Computed values

crystal & symmetry & case & theory & site-averaged isomer shift δIS (rel. to Ir metal) [mm/s] \\
\hline
monoclinic Ta2CoIrGe2 & Pm & recoil-free γ-ray resonance absorption by iridium-193 & r²SCAN & 1.45 \\
tetragonal Zr2MnIr4Si3 & P-4m2 & recoil-free γ-ray resonance absorption by iridium-193 & r²SCAN & 0.79 \\
Ca2Ir4GeSi3 & P-4m2 & 193Ir Mössbauer spectrum & r²SCAN & 0.67 \\
tetragonal La2Ir4Ga3Al & P-4m2 & recoil-free γ-ray resonance absorption by iridium-193 & r²SCAN & 0.63 \\
tetragonal TiIr3Ga2 & P4/mmm & recoil-free γ-ray resonance absorption by iridium-193 & r²SCAN & -0.19 \\
rhombohedral Sc3Ir4Ga & R-3m & recoil-free γ-ray resonance absorption by iridium-193 & r²SCAN & 0.33 \\
CaLa5Ir4 & C2/m & 193Ir Mössbauer spectrum & r²SCAN & 2.69 \\
orthorhombic ScZr3Ir4 & Pmmm & recoil-free γ-ray resonance absorption by iridium-193 & r²SCAN & 1.28 \\
monoclinic MnRhIr4 & C2/m & recoil-free γ-ray resonance absorption by iridium-193 & r²SCAN & 0.39 \\
orthorhombic CoIr5Ga6 & Cmmm & recoil-free γ-ray resonance absorption by iridium-193 & r²SCAN & -1.03 \\
tetragonal VMnIr6 & P4/mmm & recoil-free γ-ray resonance absorption by iridium-193 & r²SCAN & 0.60 \\
orthorhombic Ca2RhIr4B4 & Fmmm & recoil-free γ-ray resonance absorption by iridium-193 & r²SCAN & 0.29 \\
orthorhombic Fe2Ru3Ir7 & Fmmm & recoil-free γ-ray resonance absorption by iridium-193 & r²SCAN & 0.62 \\
triclinic CrCoIr3 & P-1 & recoil-free γ-ray resonance absorption by iridium-193 & r²SCAN & 0.72 \\
triclinic Sc12Ir3Br16 & P-1 & recoil-free γ-ray resonance absorption by iridium-193 & r2SCAN+rVV10 & 2.02 \\
BaIr4Ga6 & P-6m2 & 193Ir Mössbauer spectrum & r²SCAN & 0.47 \\
tetragonal Ti2MnIr2AgAl2 & P-4m2 & recoil-free γ-ray resonance absorption by iridium-193 & r²SCAN & 1.00 \\
La3ScIr8 & R3m & 193Ir Mössbauer spectrum & r²SCAN & 1.06 \\
tetragonal Cr2CoIr9 & P4/mmm & recoil-free γ-ray resonance absorption by iridium-193 & r²SCAN & 0.58 \\
hexagonal LaIr6Si4 & P-6m2 & recoil-free γ-ray resonance absorption by iridium-193 & r²SCAN & -0.56 \\
orthorhombic Ti2Rh3Ir3 & Pmmm & recoil-free γ-ray resonance absorption by iridium-193 & r²SCAN & 1.01 \\
orthorhombic Hf5Ir6Zn & Immm & recoil-free γ-ray resonance absorption by iridium-193 & r²SCAN & 0.89 \\
tetragonal MgZr2Ir9 & P4/mmm & recoil-free γ-ray resonance absorption by iridium-193 & r²SCAN & 0.53 \\
tetragonal Fe4Ir5Zn & P4/mmm & recoil-free γ-ray resonance absorption by iridium-193 & r²SCAN & -0.12 \\
MgNiIr2 & Cm & 193Ir Mössbauer spectrum & r²SCAN & 0.64 \\
orthorhombic NiIr3Ga3 & Cmmm & recoil-free γ-ray resonance absorption by iridium-193 & r²SCAN & -0.77 \\
tetragonal Ti5MoIr4 & P4/mmm & recoil-free γ-ray resonance absorption by iridium-193 & r²SCAN & 1.33 \\
hexagonal Y6Ir5Al7 & P6_3/mcm & recoil-free γ-ray resonance absorption by iridium-193 & r²SCAN & 0.61 \\
monoclinic Fe3Ir8 & C2/m & recoil-free γ-ray resonance absorption by iridium-193 & r²SCAN & 0.37 \\
rhombohedral BaIr2O6 & R3 & recoil-free γ-ray resonance absorption by iridium-193 & r²SCAN & -0.06 \\
orthorhombic Mn3NiIr4 & Pmmm & recoil-free γ-ray resonance absorption by iridium-193 & r²SCAN & 0.77 \\
tetragonal Hf2FeCoIr2Al2 & P-4m2 & recoil-free γ-ray resonance absorption by iridium-193 & r²SCAN & 1.00 \\